crystal & case & method & remark & quadrupole coupling C_Q of ⁶⁷Zn [MHz] \\
\hline
InGaZnO$_{4}$ in a low-density amorphous state at 5.53 g/cm³ & Zn atom (bonded to 4 O; 3.35 Å from the defect) at an O vacancy (charge 0; the missing O was bonded to 3 In and 1 Ga; nearest metals In at 2.2 Å, Ga at 2.2 Å, In at 2.4 Å, In at 2.8 Å and In at 3.0 Å) & LAK on r²SCAN geometries & such values missed their lab check; a learned potential made the glass & 22.6 \\